formula	symmetry	functional	result
BeCN2	Pna21	HSEsol	computed Eg 6.79 eV
cubic AsCu3S4	P-43m, no. 215	DFT-r2SCAN	bulk modulus B0 80 GPa